First-principles data

InGaSe2I2 (Cm) / r2SCAN+D3(BJ) / shortest distance from In to its first shell of neighbours: 2.618 Å / longest distance from In to its first shell of neighbours: 2.689 Å
monoclinic AlIn3S6 (Cm) / r2SCAN+D3(BJ) / shortest distance from In to its first shell of neighbours: 2.472 Å / longest distance from In to its first shell of neighbours: 2.740 Å
Pd4AuIn (C2/m) / r2SCAN / shortest distance from In to its first shell of neighbours: 2.806 Å / longest distance from In to its first shell of neighbours: 2.887 Å
monoclinic In2O7Si2 (C2/m) / r2SCAN / shortest distance from In to its first shell of neighbours: 2.123 Å / longest distance from In to its first shell of neighbours: 2.253 Å
ScInAl2N4 (P2/m) / r2SCAN / shortest distance from In to its first shell of neighbours: 2.250 Å / longest distance from In to its first shell of neighbours: 2.270 Å
monoclinic Ga3InP4 (Pm) / HSE06 / shortest distance from In to its first shell of neighbours: 2.494 Å / longest distance from In to its first shell of neighbours: 2.535 Å
trigonal AsIn4N3 (P3m1) / r2SCAN (remark: doubtful: the k-mesh, or the interpolation on it, may be too coarse) / shortest distance from In to its first shell of neighbours: 2.151 Å / longest distance from In to its first shell of neighbours: 2.222 Å